Computed values

When P on O's site in monoclinic HfO2 (P21/c) (threefold O site, charge -1, P relaxed off the site) is calculated with HSE06 hybrid DFT, the d(P–Hf) for the nearest Hf atom among the neighbours of P and of its original site is 2.38 Å, the longitudinal spring constant between phosphorus and its nearest hafnium atom among the neighbors of its relaxed and initial positions is 12.8 eV/Å², the interatomic distance from P to its 2nd nearest Hf among the neighbours of P and of its original site is 2.39 Å, the P–Hf stretching force constant for the 2nd nearest Hf atom among the neighbors of P and of its initial site is 11.2 eV/Å², the phosphorus–hafnium separation (3rd closest Hf atom neighbouring P or its initial position) is 2.57 Å and the P–Hf bond-stretching force constant (3rd closest Hf atom among the neighbours of P and of its original site) is 5.0 eV/Å². When a single W adatom on one layer of pseudomorphic Cu on Rh(111) is calculated with DFT (PBEsol) (remark: the same calculation in r2SCAN+rVV10 missed its lab check on metal adatoms; the added element's arrangement is assumed; one such structure, met by chance), the E_ads (free-atom reference) after it has entered or rearranged the surface is -7.732 eV. We ran r2SCAN meta-GGA on a vacant O site near the interface of (001)-oriented monoclinic ZrO2 on amorphous SiO2 (0.8 Å into the monoclinic ZrO2 layer from interface 2, 2-fold coordinated by Zr) (remark: one site in one model; one charge is only metastable; the same calculation in HSE06 missed its lab check) and found that its 0/-1 transition energy with respect to the valence-band top of monoclinic ZrO2 is 4.23 eV. When HF attack in aqueous solution that breaks the Si–Si bond of the silicon model compound SiF3-SiF3 (1 M etchant, 3 more waters treated explicitly, associative channel) is calculated with ωB97M-V/SMD//B3LYP-D4 (remark: this method missed its lab check; no saddle was found, so a constrained structure stands in for it), the TS2 electronic energy referenced to the free reactants (Si-Si bond-breaking step) is -30.5 kJ/mol. We ran transition-state theory with Eckart tunneling on PW6B95-D3(BJ)//ωB97X-D3(BJ) on the bimolecular gas-phase addition [Nb((CH3)3CN)(N(CH3)2)3] + CH3OH → [Nb((CH3)3CNH)(N(CH3)2)3(CH3O)] (remark: not checked against measurements; may be far slower at low pressure) and found that its log₁₀ of the rate coefficient in cm³ molecule⁻¹ s⁻¹ at 100 °C in the high-pressure limit is -18.1, its log₁₀ of the rate coefficient in cm³ molecule⁻¹ s⁻¹ at 200 °C in the high-pressure limit is -17.4, its log₁₀ of the rate coefficient in cm³ molecule⁻¹ s⁻¹ at 300 °C in the high-pressure limit is -16.9 and its log₁₀ of the rate coefficient in cm³ molecule⁻¹ s⁻¹ at 400 °C in the high-pressure limit is -16.6. We ran r2SCAN meta-GGA on a Zn atom (bonded to 4 O at 1.92 to 2.00 Å) in amorphous In-Ga-Zn-O (In:Ga:Zn = 1:3:6) (quenched sample no. 8, free of defects) (remark: such values missed their lab check; a learned potential made the glass) and found that its zinc-67 quadrupolar coupling C_Q is 23.9 MHz and its asymmetry ηQ of the quadrupole coupling tensor is 0.30. We ran optB86b-vdW on r2SCAN geometries on Re on the Si site in CoSi2 (Fm-3m) (remark: not checked against measurements) and found that its Re impurity formation energy, referenced to bulk Re and bulk Si is 0.83 eV. We ran ωB97M-V/SMD//B3LYP-D4 on the Si-Ge bond-breaking step in wet etching of SiGe (modeled by the Si(OH)2F-GeH3 cluster) by liquid water (associative route in pure H₂O, 3 explicit waters in addition to the reactants) (remark: this method missed its lab check) and found that its relative Gibbs energy of the post-reaction complex (25 °C, separated reactants as zero) is -92.5 kJ/mol.